Calculated properties

Calculations on CdSn2IBr5 (No. 8) with LDA (remark: doubtful: it includes the strain energy of another functional's geometry) yield a mixing energy relative to CdSn2I6 and CdSn2Br6 in the C2/m structure of 22.25 meV/atom.